Simulation summary

Formula & Symmetry & Functional & Magnetization M [μB per atom] \\
\hline
AuSe$_2$Cl & Cmcm, No. 63 & r²SCAN+rVV10 & 0.00 \\
Yb$_3$AuIn$_3$Ge$_2$ & P$\bar{6}$2m, No. 189 & DFT (r2SCAN) & 0.00 \\
LiGa$_2$SbO$_6$ & R3, No. 146 & DFT (r2SCAN) & 0.00 \\
K$_3$Si$_3$B$_2$O$_{10}$Br & C2, No. 5 & DFT (r2SCAN) & 0.00 \\
NaPd3TeCl & I4/mmm & r²SCAN+rVV10 & 0.00 \\
ThOBr$_2$ & P2$_1$/m, No. 11 & DFT (r2SCAN) & 0.00 \\
CsLuO$_2$ & R32, No. 155 & DFT (r2SCAN) & 0.00 \\
Th2AlGe2 & P4/mbm & DFT (PBEsol) & 0.00 \\
Na$_2$CaMgSb$_2$ & Pmc2$_1$, No. 26 & r²SCAN+rVV10 & 0.00 \\
Ba$_4$(O$_2$)Br$_6$ & P4$_2$/nmc, No. 137 & r²SCAN+rVV10 & 0.00 \\
YInS2 & P-3m1 & optB86b-vdW & 0.00 \\
LaGaO3 & P4/mbm & DFT (r2SCAN) & 0.00 \\
Ca$_3$Mg$_3$Pd$_2$Pt & P$\bar{6}$2m, No. 189 & DFT (r2SCAN) & 0.00 \\
Sc$_2$H$_3$ & Pm$\bar{3}$m, No. 221 & DFT (r2SCAN) & 0.07 \\
HfPtSn & F-43m & r²SCAN+rVV10 & 0.00 \\
Li$_3$Cu$_2$TaO$_6$ & C2/c, No. 15 & DFT (r2SCAN) & 0.00 \\